Simulation summary

Task: estimate the r2SCANh result for delafossite silver indium oxide (space group R-3m).
Answer: calculated widest band gap in the vicinity of the Fermi level 1.509 eV and calculated E$_{LUMO}$ − E$_{HOMO}$ 1.509 eV
Experiment gives AgInO2 (R-3m) a band gap of 1.92 eV (α, delafossite).

Task: estimate the r2SCAN+D3(BJ)-ATM result for a (1 0 0)-oriented surface of Ag$_3$AsS$_4$ (silver tetrathioarsenate) (space group Pmn2$_1$) (11.6-Å-thick slab).
Answer: calculated band gap 1.4 eV

Q: What does HSE give for a (1 0 0)-oriented surface of Ag$_2$TeI$_4$ (space group I4/m) (4.0-Å-thick slab)?
A: The work function Φ is 6.0 eV.

Task: estimate the DD-r2SCANH result for ZnSiO$_3$ (zinc metasilicate) (space group Ibam).
Answer: calculated widest band gap in the vicinity of the Fermi level 7.738 eV and calculated E$_{LUMO}$ − E$_{HOMO}$ 7.738 eV

Task: estimate the GGA-PBEsol result for the neutral O interstitial in Hf$_4$SnC$_2$Bi (space group P-6m2) (simulation box of 32 atoms).
Answer: near-Fermi-level density of states (DOS, window half-width ≈ 0.4 eV) 0.363 states/eV per atom

Task: estimate the vdW-DF-cx result for a (1 0 0)-oriented surface of Sc$_2$Cr$_2$CSi$_2$ (space group C2/m) (8.5-Å-thick slab).
Answer: near-Fermi-level density of states (DOS, window half-width ≈ 0.2 eV) 0.709 states/eV per atom, degree of spin polarisation around E$_F$ 20.49 % and maximum local spin moment 2.957 μB

Task: estimate the GGA-PBEsol result for Hf substituting for V in Ba3V2O8 (space group R-3m) (1 in 4).
Answer: substitution energy E$_{sub}$ 2.0 eV

Q: What does optB86b-vdW give for a neutral native Mg interstitial in Ca$_2$MgPt$_7$P$_3$ (space group I-4m2) (simulation box of 26 atoms)?
A: The near-Fermi-level density of states (DOS, window half-width ≈ 0.4 eV) is 0.319 states/eV per atom.